[r2SCAN shifted to the HSE06 gap] K₂Pa₂O₅F₂ (space group No. 139): photon energy hν at the 1 per micron onset of direct absorption = 5.31 eV, calculated absorption edge offset above E_g = 0.58 eV, photon energy hν at the 10 per micron onset of direct absorption = 5.59 eV, direct contribution to the absorption coefficient at 589 nm = 0.00 per μm, ideal solar cell efficiency for a 0.5 μm thick absorber with direct absorption only = 0.0 %
[r2SCAN+rVV10 shifted to the HSE06 gap] C15H10Cl2N4O2 (space group P-1): photon energy hν at the 1 per micron onset of direct absorption = 3.60 eV, calculated absorption edge offset above E_g = 0.00 eV, photon energy hν at the 10 per micron onset of direct absorption = 4.24 eV, direct contribution to the absorption coefficient at 589 nm = 0.00 per μm, ideal solar cell efficiency for a 0.5 μm thick absorber with direct absorption only = 0.9 %
[r2SCAN+rVV10 shifted to the HSE06 gap] C₃₆H₃₀Cl₄O₂P₂Ti (space group No. 2): photon energy hν at the 1 per micron onset of direct absorption = 3.75 eV, calculated absorption edge offset above E_g = 0.12 eV, photon energy hν at the 10 per micron onset of direct absorption = 3.89 eV, direct contribution to the absorption coefficient at 589 nm = 0.00 per μm, ideal solar cell efficiency for a 0.5 μm thick absorber with direct absorption only = 0.4 %
[r2SCAN shifted to the HSE06 gap] CsCaAsO4 (space group P21/m): photon energy hν at the 1 per micron onset of direct absorption = 6.16 eV, calculated absorption edge offset above E_g = 0.38 eV, photon energy hν at the 10 per micron onset of direct absorption = 6.91 eV, direct contribution to the absorption coefficient at 589 nm = 0.00 per μm, ideal solar cell efficiency for a 0.5 μm thick absorber with direct absorption only = 0.0 %
[r2SCAN+U shifted to the HSE06 gap] CaVAs2O7 (space group P21/c): photon energy hν at the 1 per micron onset of direct absorption = 3.79 eV, calculated absorption edge offset above E_g = 0.05 eV, photon energy hν at the 10 per micron onset of direct absorption = 4.90 eV, direct contribution to the absorption coefficient at 589 nm = 0.00 per μm, ideal solar cell efficiency for a 0.5 μm thick absorber with direct absorption only = 0.2 %
[r2SCAN+U shifted to the HSE06 gap] Sr₃Co₂O₄Cl₂ (space group No. 139): photon energy hν at the 1 per micron onset of direct absorption = 3.33 eV, calculated absorption edge offset above E_g = 0.42 eV, photon energy hν at the 10 per micron onset of direct absorption = 4.48 eV, direct contribution to the absorption coefficient at 589 nm = 0.00 per μm, ideal solar cell efficiency for a 0.5 μm thick absorber with direct absorption only = 1.7 %
[r2SCAN+U+rVV10 shifted to the HSE06 gap] C₃H₇NNiO₇ (space group No. 19): photon energy hν at the 1 per micron onset of direct absorption = 5.89 eV, calculated absorption edge offset above E_g = 0.05 eV, photon energy hν at the 10 per micron onset of direct absorption = 6.84 eV, direct contribution to the absorption coefficient at 589 nm = 0.00 per μm, ideal solar cell efficiency for a 0.5 μm thick absorber with direct absorption only = 0.0 %
[r2SCAN shifted to the HSE06 gap] GdAmV₂O₈ (space group No. 119): photon energy hν at the 1 per micron onset of direct absorption = 3.02 eV, calculated absorption edge offset above E_g = 0.04 eV, photon energy hν at the 10 per micron onset of direct absorption = 4.39 eV, direct contribution to the absorption coefficient at 589 nm = 0.00 per μm, ideal solar cell efficiency for a 0.5 μm thick absorber with direct absorption only = 2.1 %
[r2SCAN+rVV10 shifted to the HSE06 gap] RbKAg2Br4 (space group I222): photon energy hν at the 1 per micron onset of direct absorption = 3.39 eV, calculated absorption edge offset above E_g = 0.81 eV, photon energy hν at the 10 per micron onset of direct absorption = 4.02 eV, direct contribution to the absorption coefficient at 589 nm = 0.00 per μm, ideal solar cell efficiency for a 0.5 μm thick absorber with direct absorption only = 1.3 %
[r2SCAN shifted to the HSE06 gap] potassium aluminum hydride (space group No. 88): photon energy hν at the 1 per micron onset of direct absorption = 6.43 eV, calculated absorption edge offset above E_g = 0.58 eV, photon energy hν at the 10 per micron onset of direct absorption = 6.78 eV, direct contribution to the absorption coefficient at 589 nm = 0.00 per μm, ideal solar cell efficiency for a 0.5 μm thick absorber with direct absorption only = 0.0 %
[r2SCAN shifted to the HSE06 gap] Cs₂Ce(PO₄)₂ (space group No. 164): photon energy hν at the 1 per micron onset of direct absorption = 3.31 eV, calculated absorption edge offset above E_g = 0.10 eV, photon energy hν at the 10 per micron onset of direct absorption = 3.35 eV, direct contribution to the absorption coefficient at 589 nm = 0.00 per μm, ideal solar cell efficiency for a 0.5 μm thick absorber with direct absorption only = 2.2 %
[r2SCAN shifted to the HSE06 gap] barium hexafluorozirconate (space group No. 148): photon energy hν at the 1 per micron onset of direct absorption = 9.12 eV, calculated absorption edge offset above E_g = 0.16 eV, photon energy hν at the 10 per micron onset of direct absorption = 9.17 eV, direct contribution to the absorption coefficient at 589 nm = 0.00 per μm, ideal solar cell efficiency for a 0.5 μm thick absorber with direct absorption only = 0.0 %